First-principles data

Crystal	Symmetry	Case	Theory	Average distance from each atom to its closest neighbor [Å]	Film thickness t from the outermost nuclear positions [Å]	Closest atom–atom distance [Å]
Mo2C	Pbcn	(010) surface, 12.1 Å film	DFT-PBE	2.083	10.70	2.025